Calculated properties

r2SCAN+rVV10 predicts that Si(nPr)Cl3 adsorbed on amorphous SiO2 with 4.1 OH per nm² (0.69 intact molecules per nm²) (remark: one small patch, and a learned potential made the glass; the surface is metastable, as it has a lower form) has a deformation energy of the surface of 0.07 eV, a deformation energy of the adsorbate of 0.02 eV, an interaction energy of the deformed adsorbate and surface of -0.92 eV and a nonlocal dispersion term of the adsorption energy of -0.51 eV.